First-principles data

Within r2SCAN+rVV10, polar orthorhombic (Pca21) ZrO2 with Ga on 3.12% of the cation sites, Sc on 3.12% of the cation sites and compensating vacancies on 1.56% of the O sites (stress-free, one quasi-random Zr30GaScO63 cell, uniform polarization reversal with the polar and spacer layers swapping roles) is found to have a V/N_cation at the transition state of 33.89 Å^3 and a calculated bandgap energy (at the transition state) of 4.10 eV.

Si-substituted ZrO2 with the tetragonal P42/nmc structure and an Si cation fraction of 18.8% (fully relaxed, single Zr26Si6O64 SQS) was studied in r2SCAN+rVV10 (remark: the tetragonal cell is distorted, and is tetragonal only on average), where its volume per cation equals 32.93 Å^3.

Within r2SCAN+rVV10, Lu-substituted AlN in the zinc blende structure, with a Lu cation site fraction of 41.7% (fully relaxed, single Al28Lu20N48 SQS) is found to have a volume per cation of 25.38 Å^3.

Within r2SCAN+rVV10, scandium-doped HfO2 in the polar Pca2_1 phase, Sc on 6.25% of cation sites with compensating V_O on 1.56% of O sites ((001) layer, -3% biaxial strain, one quasi-random Hf30Sc2O63 structure, lowest polarization-inversion path found with no constraint on the path, 32 formula units) is found to have a V/N_cation at the transition state of 31.96 Å^3 and a calculated bandgap energy (at the transition state) of 3.96 eV.

polar orthorhombic (Pca21) ZrO2 with Sn on 3.12% of the cation sites and uncompensated vacancies on 1.56% of the O sites (stress-free, one quasi-random Zr31SnO63 cell, uniform polarization reversal with oxygen crossing the cation planes, through Pbcm) was studied in r2SCAN+rVV10, where its V/N_cation at the transition state equals 33.10 Å^3 and its calculated bandgap energy (at the transition state) equals 3.12 eV.

Within r2SCAN+rVV10, iron-doped ZrO2 in the polar Pca2_1 phase, Fe on 6.25% of cation sites with compensating V_O on 1.56% of O sites (fully relaxed at zero stress, one Zr30Fe2O63 special quasirandom structure, uniform switching path that exchanges the polar and spacer layers) is found to have a V/N_cation at the transition state of 33.82 Å^3 and a calculated bandgap energy (at the transition state) of 2.24 eV.

Within r2SCAN+rVV10, GaN with dual cation substitution by Mg (25%) and Zr (25%) in the layered-hexagonal (h-BN-type) phase, layers held planar (fully relaxed, single Ga24Mg12Zr12N48 SQS) is found to have a volume per cation of 24.23 Å^3 and a c/a axial ratio of 1.301.

Within r2SCAN+rVV10, polar orthorhombic (Pca21) HfO2 with N on 3.12% of the anion sites and F on 3.12% of the anion sites (relaxed lattice, Hf32O60N2F2 simulation cell) is found to have a volume per cation of 33.26 Å^3 and a d_polar, anion average, referenced to fluorite sites of 0.282 Å.

Within r2SCAN+rVV10, wurtzite Ga0.75Sc0.25N with La on 8.33% of the cation sites (stress-free, one quasi-random Ga32Sc12La4N48 cell, uniform polarization reversal through the layered hexagonal structure) is found to have a V/N_cation at the transition state of 24.73 Å^3, a c/a ratio in the transition-state geometry of 1.342 and a calculated bandgap energy (at the transition state) of 1.68 eV.

Within r2SCAN+rVV10, polar orthorhombic (Pca21) Hf0.5Zr0.5O2 with Y on 12.5% of the cation sites and Ta on 12.5% of the cation sites (stress-free, one quasi-random Hf12Zr12Y4Ta4O64 cell) is found to have a volume per cation of 33.82 Å^3 and a d_polar, anion average, referenced to fluorite sites of 0.284 Å.

Within r2SCAN+rVV10, tetragonal (P42/nmc) Hf0.5Zr0.5O2 with Gd on 3.12% of the cation sites, Ga on 3.12% of the cation sites and compensating vacancies on 1.56% of the O sites (stress-free, one quasi-random Hf15Zr15GdGaO63 cell) is found to have a volume per cation of 33.44 Å^3.

Y-substituted wurtzite AlN (25% cation-site substitution) (unstressed, one Al36Y12N48 SQS, uniform polarity inversion across the flat-layer hexagonal state) was studied in r2SCAN+rVV10, where its V/N_cation at the transition state equals 23.09 Å^3, its c/a ratio in the transition-state geometry equals 1.294 and its calculated bandgap energy (at the transition state) equals 2.06 eV.

Within r2SCAN+rVV10, lanthanum-doped Hf0.5Zr0.5O2 in the polar Pca2_1 phase, La on 6.25% of cation sites with compensating V_O on 1.56% of O sites ((001) layer, +1% biaxial strain, one quasi-random Hf15Zr15La2O63 structure, lowest polarization-inversion path found with no constraint on the path, 32 formula units) is found to have a V/N_cation at the transition state of 34.87 Å^3 and a calculated bandgap energy (at the transition state) of 3.96 eV.

Within r2SCAN+rVV10, wurtzite AlN with 25% Mg and 25% Ge on the cation sublattice (fully relaxed, single Al24Mg12Ge12N48 SQS) is found to have a volume per cation of 22.10 Å^3, a c/a axial ratio of 1.602 and a mean internal coordinate u of 0.3811.

layered hexagonal (held flat) Al0.75Sc0.25N with Ga on 16.7% of the cation sites (clamped to the wurtzite phase's (0001) plane at +2% biaxial strain, one quasi-random Al28Sc12Ga8N48 cell) was studied in r2SCAN+rVV10, where its volume per cation equals 20.92 Å^3, its c/a axial ratio equals 1.354 and its half the trace of the in-plane stress tensor (tensile positive) equals -14.9 GPa.

Al0.75Sc0.25N with dual cation substitution by Zn (2.08%) and Si (2.08%) in the layered-hexagonal (h-BN-type) phase, layers held planar (fully relaxed, single Al34Sc12SiZnN48 SQS) was studied in r2SCAN+rVV10, where its volume per cation equals 21.19 Å^3 and its c/a axial ratio equals 1.253.

Within r2SCAN+rVV10, Pca2₁ ZrO2 with 6.25% Ce on the cation sites (film orientation (001), -3% biaxial strain, Zr30Ce2O64 simulation cell, one quasi-random structure) is found to have a volume per cation of 33.05 Å^3, a d_polar, anion average, referenced to fluorite sites of 0.302 Å and a half the trace of the in-plane stress tensor (tensile positive) of -14.6 GPa.

polar orthorhombic (Pca21) Hf0.5Zr0.5O2 with Sr on 6.25% of the cation sites and compensating vacancies on 3.12% of the O sites ((111) film at +2% biaxial strain, one quasi-random Hf15Zr15Sr2O62 cell) was studied in r2SCAN+rVV10, where its volume per cation equals 34.72 Å^3, its d_polar, anion average, referenced to fluorite sites equals 0.252 Å and its half the trace of the in-plane stress tensor (tensile positive) equals 5.7 GPa.

Within r2SCAN+rVV10, Y-substituted Ga0.75Sc0.25N in the rocksalt structure (Y cation-site fraction 2.08%) (fully relaxed, single Ga35Sc12YN48 SQS) is found to have a volume per cation of 19.97 Å^3.

Within r2SCAN+rVV10, P42/nmc-phase Hf0.5Zr0.5O2 whose cation sites are 6.25% Al and whose O sites are 1.56% vacant, the vacancies compensating the dopant (coherent with the (111) plane of the polar phase at 0% biaxial strain, in its own most stable orientation, one SQS supercell (Hf15Zr15Al2O63)) (remark: the tetragonal cell is distorted, and is tetragonal only on average) is found to have a volume per cation of 33.38 Å^3 and a half the trace of the in-plane stress tensor (tensile positive) of 2.1 GPa.

Within r2SCAN+rVV10, ytterbium-doped Hf0.5Zr0.5O2 in the polar Pca2_1 phase, Yb on 12.5% of cation sites with compensating V_O on 3.12% of O sites (fully relaxed at zero stress, one Hf14Zr14Yb4O62 special quasirandom structure, uniform switching path that exchanges the polar and spacer layers) (remark: 4f levels left out) is found to have a V/N_cation at the transition state of 34.07 Å^3 and a calculated bandgap energy (at the transition state) of 4.15 eV.

Within r2SCAN+rVV10, vacancy-compensated Mg-doped Hf0.5Zr0.5O2 (monoclinic, P21/c) with 6.25% Mg on cation sites and 3.12% vacancies on O sites (coherent with the (001) plane of the polar phase at +2% biaxial strain, in its own most stable orientation, one SQS supercell (Hf15Zr15Mg2O62)) is found to have a volume per cation of 34.63 Å^3 and a half the trace of the in-plane stress tensor (tensile positive) of 0.6 GPa.

antipolar orthorhombic Pbca ZrO2 with a germanium cation fraction of 6.25% (coherent with the (111) plane of the polar phase at +1% biaxial strain, in its own most stable orientation, one SQS supercell (Zr30Ge2O64)) was studied in r2SCAN+rVV10, where its volume per cation equals 33.94 Å^3 and its half the trace of the in-plane stress tensor (tensile positive) equals 5.6 GPa.

Within r2SCAN+rVV10, boron-doped HfO2 in the polar Pca2_1 phase, B on 12.5% of cation sites with compensating V_O on 3.12% of O sites (unstressed, one Hf28B4O62 SQS, +P to −P along the lowest unconstrained path located, 32 f.u. switched) (remark: the saddle is unconfirmed) is found to have a V/N_cation at the transition state of 33.03 Å^3 and a calculated bandgap energy (at the transition state) of 4.45 eV.